Computed values

compound	space group	theory	result
Cs2BaCeO4	P2/m	r²SCAN	hole mass (at 4° from [10−1]) 0.62 m_e; hole mass (along [101]) 6.0 m_e; hole mass (along b) 25 m_e
SbF3	Pnma	r²SCAN+rVV10	hole mass (along b) 5.0 m_e; hole mass (along c) 6.1 m_e; hole mass (along a) 9.7 m_e
C8H10Br2CdN6O2	P-1	r²SCAN+rVV10	hole mass (at 4° from a) 3.9 m_e; hole mass (at 5° from the normal to the ac plane) 17 m_e
NaLiGa2Cl8	I-4m2	r²SCAN+rVV10	hole mass (in the ab plane) 4.8 m_e; hole mass (along c) 3.8 m_e
C4H4Cl4O3	P21/c	r²SCAN+rVV10	hole mass (at 12° from c) 12 m_e; hole mass (at 12° from the normal to the bc plane) 26 m_e; hole mass (along b) 50 m_e
RbK2CdBr5	I4/mcm	r²SCAN+rVV10	hole mass (in the ab plane) 3.3 m_e; hole mass (along c) 5.2 m_e
CaMgGe	Pnma	r²SCAN	hole mass (along a) 0.15 m_e; hole mass (along c) 0.52 m_e; hole mass (along b) 0.90 m_e
NaZnGaBr4	P21/m	r²SCAN+rVV10	hole mass (at 7° from c) 0.65 m_e; hole mass (at 7° from the normal to the bc plane) 1.3 m_e; hole mass (along b) 2.0 m_e
Rb2BaP2O6	C2/m	r²SCAN	hole mass (along c) 1.1 m_e; hole mass (along b) 1.9 m_e; hole mass (normal to the bc plane) 9.7 m_e
BaSn3S4	Cmcm	r²SCAN+rVV10	hole mass (along c) 0.13 m_e; hole mass (along a) 0.28 m_e; hole mass (along b) 0.54 m_e
Na2ThSnSe4	P2/m	r²SCAN+rVV10	hole mass (at 7° from the normal to the ab plane) 0.33 m_e; hole mass (along b) 1.5 m_e; hole mass (at 7° from a) 3.8 m_e
NaRa4CuO4(CO3)2	I-42m	r²SCAN	hole mass (in the ab plane) 1.9 m_e
K3BiCl6	P21/c	r²SCAN+rVV10	hole mass (at 2° from the normal to the ab plane) 5.2 m_e; hole mass (along b) 7.8 m_e; hole mass (at 2° from a) 9.9 m_e
Cs2HfCl2F4	C2/m	r²SCAN+rVV10	hole mass (along b) 1.3 m_e; hole mass (along [10−1]) 26 m_e; hole mass (at 24° from the normal to the ab plane) 49 m_e
C14H20CoN10O8	P-1	r²SCAN+rVV10	hole mass (along a) 20 m_e
RbDyO2	R-3m	r²SCAN	hole mass (in the ab plane) 1.8 m_e; hole mass (along c) 3.5 m_e
AgUSe3	R-3	r²SCAN+rVV10	hole mass (in the ab plane) 2.0 m_e; hole mass (along c) 1.3 m_e
BaLa2PtTe5	P4/mbm	r²SCAN+rVV10	hole mass (in the ab plane) 0.99 m_e; hole mass (along c) 6.0 m_e
TlCd3(CO3)4	R32	r²SCAN	hole mass (in the ab plane) 4.0 m_e; hole mass (along c) 3.9 m_e
Fr2K4Fe2O5	C2/m	r²SCAN+U	hole mass (at 4° from c) 4.3 m_e; hole mass (at 4° from the normal to the bc plane) 6.3 m_e; hole mass (along b) 40 m_e
NiB4O7	Cmcm	r²SCAN+U	hole mass (along b) 1.8 m_e; hole mass (along c) 2.0 m_e; hole mass (along a) 2.9 m_e
AlAsS4	P222	r²SCAN+rVV10	hole mass (along b) 1.3 m_e; hole mass (along a) 2.6 m_e; hole mass (along c) 5.3 m_e
TmBi2O4Cl	P4/mmm	r²SCAN	hole mass (in the ab plane) 0.95 m_e; hole mass (along c) 1.2 m_e
TlLaP2Se6	P21/c	r²SCAN+rVV10	hole mass (at 9° from a) 1.0 m_e; hole mass (along b) 2.6 m_e; hole mass (at 9° from the normal to the ab plane) 3.1 m_e
VSe4	C2/c	r²SCAN+rVV10	hole mass (at 9° from c) 1.8 m_e; hole mass (at 9° from the normal to the bc plane) 2.4 m_e; hole mass (along b) 13 m_e
K2Ti(BO3)2	R-3m	r²SCAN	hole mass (in the ab plane) 1.1 m_e; hole mass (along c) 45 m_e
NaGaSiS4	Cmcm	r²SCAN	hole mass (along c) 0.48 m_e; hole mass (along a) 20 m_e
RbScGeCl6	P312	r²SCAN+rVV10	hole mass (in the ab plane) 15 m_e; hole mass (along c) 32 m_e
Rb2CdUSe4	P2/m	r²SCAN+rVV10	hole mass (along b) 0.60 m_e
K2AgYbCl6	R-3m	r²SCAN+rVV10	hole mass (in the ab plane) 0.98 m_e; hole mass (along c) 1.3 m_e
K4Er(P3O9)2Cl·3H2O	P63/m	r²SCAN	hole mass (along c) 1.4 m_e
C12H13CuNO3	P-1	r²SCAN+rVV10	hole mass (at 11° from [1−11]) 2.6 m_e; hole mass (at 5° from [11−1]) 15 m_e